Computed values

scalar-relativistic PBE0 run on isolated neutral Ga–Os atom pair, lowest electronic state found, relative to the separate atoms (remark: not checked against measurements; lacks spin-orbit coupling, which matters here) finished: E_int at R = 1.6 Å = 9.683 eV, E_int at R = 1.8 Å = 1.839 eV, E_int at R = 2 Å = -1.158 eV, E_int at R = 2.2 Å = -2.337 eV
r²SCAN run on low-density a-InGaZnO4 model with ρ = 4.75 g·cm⁻³, Zn atom (bonded to 4 O; 3.17 Å from the defect) at an O vacancy holding one H (charge +1; as H on metal; the missing O was bonded to 3 In; nearest metals In at 1.9 Å, In at 2.1 Å, In at 2.1 Å, Zn at 3.2 Å and Zn at 3.4 Å) (remark: such values missed their lab check; a learned potential made the glass) finished: QCC C_Q for Zn-67 = 27.7 MHz, quadrupolar asymmetry parameter ηQ = 0.26
scalar-relativistic r²SCAN run on isolated neutral O–Si atom pair, lowest electronic state found finished: highest occupied molecular orbital energy at a separation of 0.1 Å = -2.60 eV, highest occupied molecular orbital energy at a separation of 0.125 Å = -1.34 eV, highest occupied molecular orbital energy at a separation of 0.15 Å = -2.10 eV, highest occupied molecular orbital energy at a separation of 0.2 Å = -4.77 eV, highest occupied molecular orbital energy at a separation of 0.25 Å = -6.32 eV, highest occupied molecular orbital energy at a separation of 0.3 Å = -6.01 eV
r²SCAN + Boltzmann transport with a constant mean free path run on parkerite-type Bi2Pd3Se2, r2SCAN structure, axes c < b < a (remark: not checked against measurements) finished: transverse ordinary magnetoresistance Δρ/ρ0 (three-axis mean, B × mean free path = 100 T·nm) = 1.5 %, transverse ordinary magnetoresistance Δρ/ρ0 (three-axis mean, B × mean free path = 1000 T·nm) = 45 %, longitudinal orbital MR (three-axis average, field × mean free path = 100 T nm) = 0.78 %, longitudinal orbital MR (three-axis average, field × mean free path = 1000 T nm) = 18 %
r²SCAN run on Zr in P63/mmc, P on Zr's site at the I2 stacking fault on (0001) (remark: this method missed its lab check) finished: change in fault energy per 1% of sites, estimated for a dilute random solid solution = -27.1 mJ/m²
harmonic transition-state theory on RPBE//rev-vdW-DF2 run on CH2C(O)CHCHCHC* + O* → CH2C(O)CCHCHC* + OH* on Rh(211) finished: log10 k_fwd (s⁻¹ per site, unit coverages) at 200 °C = -0.4, log10 k_fwd (s⁻¹ per site, unit coverages) at 300 °C = 1.9, log10 k_fwd (s⁻¹ per site, unit coverages) at 400 °C = 3.5, base-10 logarithm of the per-site reverse rate constant in s⁻¹ at 300 °C and unit coverages = 0.0
B3LYP-D4/C-PCM with 12 explicit outer waters run on [TiF5(H2O)]²⁻ in aqueous solution, octahedral, doublet finished: d_avg(Ti–F) = 1.982 Å, mean titanium–oxygen distance for inner-sphere water ligands = 2.183 Å, total number of HBs donated to the outer solvating waters = 2, count of accepted hydrogen bonds from outer-sphere water = 9
HSE06 on r²SCAN geometries run on amorphous mixed oxide of indium, gallium and zinc in the atomic proportions 1:2:1, O atom (bonded to 1 Ga and 2 Zn; 2.43 Å from the defect) at an O vacancy holding one H (charge -1; as H on metal; the missing O was bonded to 1 In, 2 Ga and 1 Zn; nearest metals Ga at 1.6 Å, In at 1.8 Å, Ga at 2.1 Å, Zn at 2.6 Å and Zn at 3.6 Å) (remark: such values missed their lab check; a learned potential made the glass; metals trap two of the electrons, and in HSE06 such forms are almost never as stable as charge +1) finished: C_Q (e²qQ/h) of ¹⁷O = 4.47 MHz
one-shot HSE06 on r²SCAN+rVV10 orbitals and geometries run on freestanding (001)-oriented ZrO2 thin film 2 cation layers thick, cut from the ferroelectric orthorhombic Pca2_1 phase, polar axis c, 1×2 cell, with 1 × (O²⁻ added on the positive face and O²⁻ taken off on the negative face) per 53 Å² cell, faces named by its polarization as cut (remark: not checked against measurements; the film left that phase as it relaxed, and what it became depends on the search; rough, as the bare film leaves this phase) finished: energy change relative to the bare film per pair of surface charges added (negative = favorable) = 0.295 eV
r²SCAN run on non-crystalline In-Ga oxide of metal composition In:Ga = 1:1, O atom (bonded to 1 In and 2 Ga; 3.75 Å from the defect) at an O vacancy holding two H (charge +2; as one H on metal and a hydroxyl; the missing O was bonded to 2 In and 1 Ga; nearest metals Ga at 1.9 Å, In at 2.3 Å, In at 2.3 Å, Ga at 3.6 Å and In at 3.7 Å) (remark: not checked against measurements; a learned potential made the glass; without the cell's charged background, about 0.2 eV higher per unit of positive charge; with the core hole its sign may differ) finished: initial-state chemical shift of the O 1s binding energy from its mean in the defect-free film = -0.50 eV, O 1s BE shift (initial state only, same atom, defective minus pristine) = -0.06 eV
r²SCAN run on W (tungsten) in Im-3m, Ni impurity (remark: this method missed its lab check on differences between solutes) finished: activation energy for vacancy-mediated diffusion at equilibrium, referenced to the most stable site = 5.10 eV
HISS run on Si DB with Si_2O backbonding near the Al2O3/Si(001) interface, 0.6 Å into the Si from interface 1, the upper (001) face of Si against Al2O3, total charge 0, reaction: Si-H + HF → Si-F + H2 (remark: one path at one site in one model; not checked against measurements) finished: forward activation energy = 1.85 eV, reverse barrier = 1.57 eV, energy change of the reaction (products minus reactants) = 0.28 eV
detailed balance with unit sticking on r²SCAN+rVV10//rev-vdW-DF2 run on CH3I adsorbed on Mo(111) (remark: the same calculation in rev-vdW-DF2 missed its lab check on binding energies) finished: lg(k_des/s⁻¹) at T = 200 °C = 1.3, lg(k_des/s⁻¹) at T = 300 °C = 3.6, lg(k_des/s⁻¹) at T = 400 °C = 5.2
HSE06 at r²SCAN's lattice run on wurtzite GaN in P63mc, B on Ga's site next to a vacancy of Ga, charge -3, C1 symmetry, local vibrational mode: the highest of 6 found about its light atoms, mainly a stretch of N-B (remark: the defect has a further local mode, which wasn't calculated; further local modes may be missing) finished: harm. freq. = 953 cm⁻¹
r²SCAN+rVV10 run on cristobalite-like germanium diselenide in I-42d, silicon interstitial defect (remark: the spin is unsure; a lower state may be missing) finished: Si site-projected magnetic moment inside the PAW augmentation sphere, defect charge -1 = 0.03 μB
DD-PBE0 on r²SCAN geometries run on Cu atom inserted into amorphous Y2Si2O7, mean over cells' lowest sites (remark: not checked against measurements; a learned potential made the glass) finished: (2+/+) thermodynamic transition level above the valence band edge = 3.29 eV, (+/−) thermodynamic transition level above the valence band edge = 5.35 eV
transition-state theory on ωB97M-V//PBE0-D3(BJ) run on gas-phase reaction ZnBr2 + HF → ZnFBr + HBr (remark: not checked against measurements; the saddle lies below the separated products; the barrier from the reactants' complex may be much higher) finished: lg(k′/s⁻¹) at 200 °C and 100 Pa coreactant partial pressure, pseudo-first-order = -1.2, lg(k′/s⁻¹) at 300 °C and 100 Pa coreactant partial pressure, pseudo-first-order = -0.3, lg(k′/s⁻¹) at 400 °C and 100 Pa coreactant partial pressure, pseudo-first-order = 0.4
r²SCAN run on non-crystalline In-Ga oxide of metal composition In:Ga = 3:1, In atom (bonded to 5 O; 3.92 Å from the defect) at an O vacancy holding two H (charge 0; as two H on metals; the missing O was bonded to 2 In and 2 Ga; nearest metals Ga at 2.1 Å, In at 2.1 Å, Ga at 2.2 Å, In at 2.5 Å and Ga at 3.3 Å) (remark: such values missed their lab check, which had only other elements; a learned potential made the glass) finished: ¹¹⁵In NQCC (C_Q) = -298 MHz, quadrupolar asymmetry parameter ηQ = 0.58
PBE0-D3(BJ) run on gas-phase reaction BiF → Bi + F (remark: not checked against measurements; spin-orbit coupling is treated only roughly) finished: bond dissociation enthalpy at 298 K = 372.2 kJ/mol, reaction entropy at 298 K and 1 bar = 102 J/(mol K)
rev-vdW-DF2 run on cyclo[CCHCHCHCH] adsorbed on Si-terminated C54-TiSi2(111) precovered with 2.2 Ti(Cp) per nm², 1.82 nm² cell finished: net QTAIM charge on the adsorbate = -1.19 e, work function change upon adsorption, ΔΦ = 0.15 eV, largest harmonic frequency of the adsorbed species = 3113 cm⁻¹
ωB97M-V/SMD//B3LYP-D4 run on aqueous cleavage of the Si-O bond of Si(OH)2(O⁻)-OSiH3 (a cluster model of SiO2 in an alkali) by H3PO4, 3 further explicit waters, etchant at 1 mol/L, associative path (remark: this method missed its lab check) finished: gas-phase electronic contribution to the activation free energy at 25 °C = 54.7 kJ/mol, ΔΔG‡_solv (continuum model, 25 °C) = -0.6 kJ/mol, ΔZPE‡ at 25 °C = -1.4 kJ/mol, thermal enthalpy term in the activation free energy at 25 °C = -5.4 kJ/mol, entropic contribution (−TΔS‡) to the Gibbs free energy of activation at 25 °C = 16.8 kJ/mol
scalar-relativistic MP2 run on isolated neutral Zr–Sb atom pair, lowest electronic state found, relative to the separate atoms (remark: not checked against measurements) finished: E_int at R = 0.4 Å = 5583.1 eV, E_int at R = 0.45 Å = 3983.0 eV, E_int at R = 0.5 Å = 2948.5 eV, E_int at R = 0.6 Å = 1707.5 eV, E_int at R = 0.7 Å = 1009.5 eV, E_int at R = 0.8 Å = 601.9 eV
r²SCAN-D4//ωB97X-D3(BJ) run on the gas-phase dissociative electron attachment e⁻ + Ti(vinyl)(OMe)3 → Ti(vinyl)(OMe)2 + OCH3⁻ (remark: not checked against measurements) finished: thermochemical threshold at 0 K = 2.95 eV
r²SCAN + spin-orbit coupling run on OsZrGe in P-62m, r2SCAN structure finished: specific Sharvin conductance, (0001) plane = 0.746 ×10¹⁵ S/m², specific Sharvin conductance, (10-10) plane = 0.230 ×10¹⁵ S/m², specific Sharvin conductance, (11-20) plane = 0.229 ×10¹⁵ S/m², specific Sharvin conductance, (10-11) plane = 0.653 ×10¹⁵ S/m²
LAK run on Zn5Ca in P6/mmm, r2SCAN structure finished: specific Sharvin conductance, (0001) plane = 0.552 ×10¹⁵ S/m², specific Sharvin conductance, (10-10) plane = 0.557 ×10¹⁵ S/m², specific Sharvin conductance, (11-20) plane = 0.586 ×10¹⁵ S/m², specific Sharvin conductance, (10-11) plane = 0.644 ×10¹⁵ S/m²
LDA run on noncentrosymmetric orthorhombic Pca2₁ polymorph of HfO2, (011) film at -2% biaxial strain, uniform polarization reversal through the tetragonal structure (remark: the same calculation in r2SCAN+rVV10 missed its lab check; real films switch at far lower fields) finished: forward-switching intrinsic Ec, from the steepest gradient of the energy–polarization path = 18.0 MV/cm, ideal coercive field from the steepest point of the switching energy profile, backward = 18.0 MV/cm
HISS run on O interstitial in amorphous In-Zn-O (In:Zn = 5:1), at a site where it rests at charge 0 as a peroxide ion, with O bonded to In at 2.26 Å, In at 2.33 Å, and O bonded to Zn at 2.06 Å, In at 2.29 Å, In at 2.36 Å (remark: a learned potential made the glass; not checked against measurements, and a related check on crystals missed; a single hole may be bound too weakly; one site in one model) finished: (0/−) thermodynamic transition level below the conduction band edge = 0.42 eV, (−/2−) thermodynamic transition level below the conduction band edge = 1.31 eV, (0/−) thermodynamic transition level above the valence band edge = 2.22 eV, (−/2−) thermodynamic transition level above the valence band edge = 1.33 eV
ωB97X-D3(BJ) run on gaseous WF5(NHtBu), name: (tert-butylamido)pentafluorotungsten finished: distance from the W centre to the nearest ligand F atom = 1.840 Å, maximum centre-to-ligand W–F distance = 1.876 Å, d(W–N) = 1.918 Å, F-W-F bond angle (min.) = 84 °, maximum bond angle θ(F-W-F) = 173 °, minimum F-W-N angle = 84 °
PBE0-D3(BJ)//ωB97X-D3(BJ) run on the gas-phase dissociative ionization e⁻ + GeCl3(NiPr2) → GeCl2(NiPr2)⁺ + Cl + 2 e⁻ (remark: not checked against measurements) finished: thermochemical threshold at 0 K = 10.79 eV
r²SCAN + transition-state theory with r²SCAN vibrations run on silicon monovacancy on the mixed osmium–silicon termination of CsCl-type OsSi(110), ideal cut (remark: this method missed its lab check on pure metals' adatoms; this ideal face wouldn't be stable in equilibrium; uses lower magnetic states in which it wasn't relaxed) finished: log10 of the in-plane defect diffusivity perpendicular to [001] in cm²/s at 300 °C = -15.9, common logarithm of the surface mass-transport product δD (cm³/s) across [001] in stoichiometric material at 100 °C = -67.0, common logarithm of the surface mass-transport product δD (cm³/s) across [001] in stoichiometric material at 300 °C = -46.7, common logarithm of the surface mass-transport product δD (cm³/s) across [001] in stoichiometric material at 400 °C = -41.1
B2GP-PLYP-D3(BJ)//ωB97X-D3(BJ) run on gas-phase ion-pair formation e⁻ + GaMe3(OMe2) → GaMe2(OMe2)⁺ + CH3⁻ + e⁻ (remark: not checked against measurements) finished: thermochemical threshold at 0 K = 8.13 eV
RPBE on rescaled r²SCAN geometries run on TaAs (tantalum arsenide) in I41md, isolated [100] nanowire with a diameter of 0.44 nm, made, 3 atoms per repeat, as TaAs2 (remark: the relaxation wasn't fully converged) finished: max. site magnetic moment = 0.70 μB, minimum atomic magnetic moment m_min (negative when opposite to the largest moment) = -0.06 μB, sum of local magnetic moments per 3-atom cell = 0.58 μB